{"formula": "CdC2Br2", "sg": "R-3m", "xc": "r2SCAN+D4", "calculated band gap [eV]": 0.00}
{"formula": "Re2Tc5Os2Ge", "sg": "Amm2", "xc": "r2SCAN meta-GGA", "calculated density [g/cm^3]": 15.36, "atomization energy per atom [eV per atom]": 6.71, "density of states at the Fermi level [per eV per atom]": 0.67}
{"formula": "Cr2GeTe3", "sg": "P21/m", "xc": "r2SCAN+rVV10", "calculated density [g/cm^3]": 6.23, "decomposition energy ΔE_d (compound minus competing phases) [meV/atom]": 22, "atomization energy per atom [eV per atom]": 3.53, "density of states at the Fermi level [per eV per atom]": 0.23}
{"formula": "V3B4", "sg": "Immm", "xc": "linear response in r2SCAN", "electron-phonon mass enhancement parameter λ at the r2SCAN level": 0.28}